* Ca$_{2}$AgGa(010) surface (Amm2, no. 38), t$_{film}$ = 4.1 Å: PBEsol average nearest-neighbor distance ⟨d$_{NN}$⟩ 2.797 Å, geometric slab thickness excluding atomic radii 2.519 Å, shortest nearest-neighbor distance 2.575 Å
* Ir$_{5}$Sn$_{7}$ (I4mm, no. 107), antimony at the tin position (site 2 of 3), with 4.76% antimony: PBE (remark: doubtful) electronic density of states near the Fermi level (within about 0.4 eV) 0.343 states/eV per atom
* ZrSiC$_{2}$ (P3m1, no. 156): r²SCAN cell parameter a 3.334 Å, c lattice constant 11.09 Å
* Hf$_{4}$CN$_{2}$(100) surface (I4/mmm, no. 139), t$_{film}$ = 11.2 Å: PET-OMat-S (machine-learned potential) γ$_{surf}$ 1.57 J/m²
* SrB6 (Pm-3m), La substituting for Sr, 1 in 8: SCAN (remark: doubtful: it includes the strain energy of another functional's geometry) substitution energy -0.92 eV
* C (R$\bar{3}$m, no. 166): r2SCAN+rVV10 cell parameter a 2.457 Å, c lattice constant 20.57 Å, volumetric mass density 2.225 g/cm³, average nearest-neighbor distance ⟨d$_{NN}$⟩ 1.419 Å, average layer spacing d$_{avg}$ 3.428 Å; vs observed: C (hexagonal diamond (lonsdaleite, 2H), P63/mmc): density = 3.52 g/cm³ (theoretical density from lattice constants)
* CaFCl (P63/mmc): r²SCAN E$_{form}$ -3.45 eV per atom
* Cu$_{3}$Ga(0001) surface (P6$_{3}$/mmc, no. 194), t$_{film}$ = 6.4 Å: PBE electron work function 4.74 eV